NiZrHf<sub>2</sub>Si<sub>4</sub> (space group Pm, #6) by r²SCAN => cell volume per atom 16.3 Å³/atom
AlGaN<sub>2</sub> (space group P3m1, #156), +1% biaxial strain in the (11-20) plane by PBE+D3 => cell volume per atom 11.3 Å³/atom
DyNi4B (space group P6/mmm) by GGA-PBE => cell volume per atom 12.3 Å³/atom
Ni<sub>2</sub>GeSi (space group Pmm2, #25), -1.5% uniaxial strain along [100] by GGA-PBEsol => cell volume per atom 12.0 Å³/atom